DFT results

SG4 run on orthorhombic ZnCd5STe5 [Pmm2], neutral S_i, calculated in a cell of 24 atoms finished: calculated max. energy gap near EF = 0.569 eV, calculated highest occupied to lowest unoccupied eigenvalue gap = 0.569 eV
LDA run on monoclinic Sr2H3B5O11 [C2], N_O (site 6 of 6), site fraction 1/22 finished: calculated max. energy gap near EF = 3.934 eV, calculated highest occupied to lowest unoccupied eigenvalue gap = 0.662 eV
r²SCAN run on orthorhombic CuLa2CsSe4 [Cmcm] finished: calculated max. energy gap near EF = 1.228 eV, calculated highest occupied to lowest unoccupied eigenvalue gap = 1.228 eV
HSE06 run on rhombohedral AlAg2KF6 [R-3] finished: calculated max. energy gap near EF = 4.576 eV, calculated highest occupied to lowest unoccupied eigenvalue gap = 4.576 eV